{"compound": "monoclinic BaSe2", "space_group": "Cm, No. 8", "method": "r²SCAN+rVV10", "calculated band gap E_g [eV]": 1.37}